TiSi (space group Cmcm)
functional: GGA-PBEsol
density of states within about 0.2 eV of the Fermi energy: 0.377 states/eV per atom
average band velocity magnitude at EF: 3.359 10⁵ m/s
Voigt–Reuss–Hill shear modulus: 97.00 GPa
Young's modulus E in the Hill approximation: 240.8 GPa
Poisson's ratio (Hill): 0.241
longitudinal acoustic velocity (polycrystalline average): 8.088 km s⁻¹
experiment: TiSi (Pnma): Young's modulus = 214.84 GPa

LaYCd2 (space group Fm-3m)
functional: MS-B86bl
density of states within about 0.2 eV of the Fermi energy: 1.222 states/eV per atom
average band velocity magnitude at EF: 2.597 10⁵ m/s

Ti4AuCu (space group P4/mmm), on the lattice of Ti4NiCu
functional: WC
density of states within about 0.2 eV of the Fermi energy: 0.590 states/eV per atom

NiSi (space group Pmmn)
functional: HSE
density of states within about 0.2 eV of the Fermi energy: 0.195 states/eV per atom
average band velocity magnitude at EF: 7.540 10⁵ m/s

NiRh4Al5 (space group P4/m)
functional: r²SCAN
density of states within about 0.2 eV of the Fermi energy: 0.386 states/eV per atom

Ti2SbP (space group P63/mmc), on the lattice of Zr2SbP
functional: rSCAN
density of states within about 0.2 eV of the Fermi energy: 0.503 states/eV per atom

LaNiZnSi (space group R3m), on the lattice of LaNiZnAl
functional: HSE
density of states within about 0.2 eV of the Fermi energy: 0.554 states/eV per atom
average band velocity magnitude at EF: 4.699 10⁵ m/s

Sn3Si2 (space group R-3m)
functional: GGA-PBEsol
density of states within about 0.2 eV of the Fermi energy: 0.067 states/eV per atom

NbRu7 (space group Fmm2)
functional: r2SCAN+D3(BJ)
density of states within about 0.2 eV of the Fermi energy: 0.825 states/eV per atom

CoNi3Al2 (space group P2/m)
functional: GGA-PBEsol
density of states within about 0.2 eV of the Fermi energy: 0.826 states/eV per atom
spin polarization ratio near the Fermi energy: -34.10 %
maximum spin magnetic moment on a single atom: 1.362 μ_B

LaZn4In (space group Cmmm)
functional: r²SCAN
density of states within about 0.2 eV of the Fermi energy: 0.303 states/eV per atom
orientationally averaged unscreened plasma frequency: 4.477 eV
direction-averaged ρλ: 18.43 10⁻¹⁶ Ω m²

Cu7Sn (space group Fm-3m)
functional: r²SCAN
density of states within about 0.2 eV of the Fermi energy: 0.285 states/eV per atom

ScPtGa (space group P-62m)
functional: GGA-PBEsol
density of states within about 0.2 eV of the Fermi energy: 0.627 states/eV per atom
Voigt–Reuss–Hill shear modulus: 49.29 GPa
Young's modulus E in the Hill approximation: 132.0 GPa
C11: 225.7 GPa
C12: 108.5 GPa
C13: 117.2 GPa

Sc2GeTe4 (space group R-3m)
functional: r2SCAN+D3(BJ)
density of states within about 0.2 eV of the Fermi energy: 0.738 states/eV per atom

La2Pd2SnAs (space group P-6m2), at 2 GPa
functional: rVV10
density of states within about 0.2 eV of the Fermi energy: 0.534 states/eV per atom

CoPdSi4 (space group R-3m)
functional: DFT-LDA
density of states within about 0.2 eV of the Fermi energy: 0.174 states/eV per atom

CaAg2 (space group Imma)
functional: BEEF-vdW
density of states within about 0.2 eV of the Fermi energy: 0.387 states/eV per atom

Zr2N2Te (space group P63/mmc), +1% biaxial strain in the (0001) plane
functional: MS-PBEl
density of states within about 0.2 eV of the Fermi energy: 0.092 states/eV per atom
strain-induced change in total energy: 2.479 meV atom⁻¹
mean in-plane stress (negative in compression): 2.622 GPa

IrAl3 (space group P2/c)
functional: GGA-PBEsol
density of states within about 0.2 eV of the Fermi energy: 0.286 states/eV per atom

ZrMo2SiC4 (space group P3m1), +0.5% biaxial strain in the (10-10) plane
functional: TPSS
density of states within about 0.2 eV of the Fermi energy: 0.336 states/eV per atom

Hf2O (space group P-3m1), on the lattice of Ti2O
functional: GGA-PBEsol
density of states within about 0.2 eV of the Fermi energy: 0.225 states/eV per atom
average band velocity magnitude at EF: 6.289 10⁵ m/s

SrAgSi (space group P63/mmc)
functional: GGA-PBEsol
density of states within about 0.2 eV of the Fermi energy: 0.859 states/eV per atom
Voigt–Reuss–Hill shear modulus: 26.05 GPa
Young's modulus E in the Hill approximation: 67.88 GPa
C11: 108.7 GPa
C12: 61.14 GPa
C13: 33.95 GPa

Ti4RuPd (space group P4/mmm), -3% biaxial strain in the (001) plane
functional: HSE
remark: doubtful: the average over energy may be far from the value at the Fermi level itself, and can even change the other way
density of states within about 0.2 eV of the Fermi energy: 0.609 states/eV per atom

GaP (space group I4mm)
functional: HSE
density of states within about 0.2 eV of the Fermi energy: 0.290 states/eV per atom
average band velocity magnitude at EF: 9.663 10⁵ m/s

CaIr2O6 (space group P-31m), on the lattice of BaIr2O6
functional: r²SCAN
density of states within about 0.2 eV of the Fermi energy: 0.528 states/eV per atom
spin polarization ratio near the Fermi energy: -92.87 %
maximum spin magnetic moment on a single atom: 1.093 μ_B

ScSbSe (space group P4/nmm), +4.5% uniaxial strain along [001]
functional: HSE
density of states within about 0.2 eV of the Fermi energy: 0.350 states/eV per atom
uniaxial normal stress (compression negative): 3.850 GPa

Pt2Cu (space group P63/mmc)
functional: LDA+SOC
density of states within about 0.2 eV of the Fermi energy: 0.903 states/eV per atom

MoZn3 (space group Pmm2)
functional: rev-vdW-DF2
density of states within about 0.2 eV of the Fermi energy: 0.377 states/eV per atom
average band velocity magnitude at EF: 4.429 10⁵ m/s

Mg4AuCu3 (space group P4/mmm)
functional: r2SCAN+SOC
density of states within about 0.2 eV of the Fermi energy: 0.278 states/eV per atom

PtIn2 (space group Fm-3m)
functional: HSE
density of states within about 0.2 eV of the Fermi energy: 0.330 states/eV per atom
average band velocity magnitude at EF: 13.23 10⁵ m/s

K2HfRuO6 (space group Fm-3m)
functional: r²SCAN
remark: doubtful: the cells may be in different spin or electronic states, so their differences needn't come from the stated change
density of states within about 0.2 eV of the Fermi energy: 0.336 states/eV per atom

NaMgAuF6 (space group P312)
functional: r2SCAN+SOC
remark: doubtful: a missing or small moment may come from starting with too little spin, or none
density of states within about 0.2 eV of the Fermi energy: 1.086 states/eV per atom